Calculated properties

When a hydroxyl's O at interstitial H (charge +1) in a-InZnO (In:Zn = 1:5) is calculated with HSE06 ΔSCF on r2SCAN geometries (remark: a learned potential made the glass; some sites include a lasting rearrangement of the glass), the dispersion (1 s.d.) of oxygen 1s core-level shifts among 27 sites is 0.40 eV.
We ran r2SCAN ΔSCF on the O atom (of those within 4 Å) whose 1s level changes most at an O vacancy (charge +2) in a-InGaO (In:Ga = 1:1) (remark: not checked against measurements; a learned potential made the glass; some sites aren't minima in HSE06; some sites include a lasting rearrangement of the glass) and found that its dispersion (1 s.d.) of oxygen 1s core-level shifts among 38 sites is 0.49 eV.
When a hydroxyl's O at interstitial H (charge +1) in a-GaZnO (Ga:Zn = 2:1) is calculated with LAK ΔSCF on r2SCAN geometries (remark: a learned potential made the glass; some sites include a lasting rearrangement of the glass), the dispersion (1 s.d.) of oxygen 1s core-level shifts among 32 sites is 0.45 eV.
When the O atom (of those within 4 Å) whose 1s level changes most at an O vacancy holding one H (charge +1) in amorphous In-Ga-Zn oxide (In:Ga:Zn = 3:1:2) is calculated with LAK ΔSCF on r2SCAN geometries (remark: not checked against measurements; a learned potential made the glass; some sites aren't minima in HSE06; some sites include a lasting rearrangement of the glass), the dispersion (1 s.d.) of oxygen 1s core-level shifts among 21 sites is 0.42 eV.
When a hydroxyl's O at interstitial H (charge +1) in a-InZnO (In:Zn = 1:2) is calculated with HSE06 ΔSCF on r2SCAN geometries (remark: a learned potential made the glass; some sites aren't minima in HSE06; some sites include a lasting rearrangement of the glass), the dispersion (1 s.d.) of oxygen 1s core-level shifts among 27 sites is 0.42 eV.
We ran LAK ΔSCF on r2SCAN geometries on a hydroxyl's O at interstitial H (charge -1; with two electrons trapped on metals) in amorphous In-Ga oxide (In:Ga = 1:5) (remark: a learned potential made the glass; some sites may ionize in a larger cell; some sites aren't minima in HSE06; most sites include a lasting rearrangement of the glass; most sites are probably less stable than at charge +1) and found that its dispersion (1 s.d.) of oxygen 1s core-level shifts among 33 sites is 0.50 eV.
We ran LAK ΔSCF on r2SCAN geometries on a hydroxyl's O at interstitial H (charge -1; with two electrons trapped on metals) in amorphous InGaZnO_x (In/Ga/Zn molar ratio 1/1/4) (remark: a learned potential made the glass; most sites may ionize in a larger cell; some sites aren't minima in HSE06; some sites include a lasting rearrangement of the glass; most sites are probably less stable than at charge +1) and found that its dispersion (1 s.d.) of oxygen 1s core-level shifts among 26 sites is 0.55 eV.
When the O atom (of those within 4 Å) whose 1s level changes most at an O vacancy (charge +2) in amorphous InGaZnO4 of low density (5.24 g/cm³) is calculated with HSE06 ΔSCF on r2SCAN geometries (remark: not checked against measurements; a learned potential made the glass; some sites aren't minima in HSE06; most sites include a lasting rearrangement of the glass), the dispersion (1 s.d.) of oxygen 1s core-level shifts among 35 sites is 0.57 eV.
When a hydroxyl's O at interstitial H (charge -1; with two electrons trapped on metals) in amorphous In-Ga-Zn oxide (In:Ga:Zn = 4:1:1) is calculated with LAK ΔSCF on r2SCAN geometries (remark: a learned potential made the glass; some sites may ionize in a larger cell; some sites aren't minima in HSE06; most sites include a lasting rearrangement of the glass; most sites are probably less stable than at charge +1), the dispersion (1 s.d.) of oxygen 1s core-level shifts among 30 sites is 0.56 eV.